Simulation summary

molybdenum ditelluride, atomically thin sheet; DFT-LDA; EA: 3.9 eV
ordered Hg0.8Zn0.2S (space group R3m), (11-20) face, 6.2 Å thick; HSE06+D4; EA: 4.4 eV
magnesium titanate, film with its surfaces parallel to the (0001) planes, thickness of about 9 Å, with substitution of the outermost Ti by Si; DFT (PBE); EA: 3.8 eV
silicon, (111) face, film thickness: 9.5 Å, termination: H; HSE06 hybrid DFT; EA: 3.4 eV
SiGe3H, atomically thin sheet; HSE06 hybrid DFT; EA: 3.6 eV
tetragonal thallium indium diselenide (space group I4/mcm), (101) face, 7.8 Å thick; DFT-LDA; EA: 3.8 eV
zirconium silicate, film with its surfaces parallel to the (110) planes, thickness of about 9 Å, with substitution of the outermost O by Se; DFT (PBEsol); EA: 4.1 eV
sinoite (disilicon dinitride oxide), (110) face, 14.2 Å thick; HSE06@PBE; EA: 2.5 eV